First-principles data

[DFT (r2SCAN)] Sr₄Ag₃Ga (space group Pmm2): elastic Debye temperature = 172.9 K